Computed values

Calculations on Gd3RhZn2 [P4/mmm] with DFT (r2SCAN) yield a DOS near EF (about ±0.2 eV) of 0.602 states/eV per atom, a spin polarisation in the vicinity of the Fermi level of -2.07 %, a G_VRH of 28.33 GPa, a VRH-averaged elastic modulus E of 75.28 GPa, a second-order elastic constant C11 of 111.1 GPa and a second-order elastic constant C12 of 58.60 GPa. With r2SCAN+rVV10+SOC, we obtain for HfTiPtS6 [P3m1] a calculated Eg of 0.43 eV. Calculations on TiAg₂Rb₂Se₄ [No. 21] with PET-MAD-S 1.6+D3(BJ) (machine-learned potential) yield a G_VRH of 14.07 GPa, a VRH-averaged elastic modulus E of 36.05 GPa, a Hill-averaged Poisson ratio of 0.281, an isotropic aggregate VP of 3.060 km/s, a polycrystalline shear wave velocity of 1.689 km/s and a θD from elastic constants of 184.4 K. With PET-MAD-S 1.6+D3(BJ) (machine-learned potential), we obtain for InSe [C2/m] a lowest zone-center optical phonon frequency (negative if imaginary) of 58.42 cm^-1.